DFT results

double perovskite Sr$_{2}$AlTaO$_{6}$ (Fm$\bar{3}$m)
functional: HSE06
calculated E$_{gap}$: 5.23 eV

Ag2TiO3 (Cmc21)
functional: DD-r²SCANH with spin-orbit coupling
calculated E$_{gap}$: 2.41 eV

trigonal PtAs$_{2}$O$_{6}$ (P$\bar{3}$1m)
functional: HSE06
calculated E$_{gap}$: 2.08 eV

trigonal Li$_{2}$CoO$_{2}$ (P$\bar{3}$m1)
functional: HSE06
calculated E$_{gap}$: 4.24 eV

rhombohedral PdScAlTe$_{5}$ (R$\bar{3}$m), spin-unpolarized
functional: r²SCAN+rVV10
calculated E$_{gap}$: 0.00 eV

tetragonal Au$_{5}$Ge$_{3}$F (P4/nmm)
functional: r²SCAN
calculated E$_{gap}$: 0.00 eV

monoclinic MgHBO$_{2}$ (C2)
functional: HSE06
calculated E$_{gap}$: 6.12 eV

zircon-type YCrO$_{4}$
functional: r²SCAN+U
calculated E$_{gap}$: 0.39 eV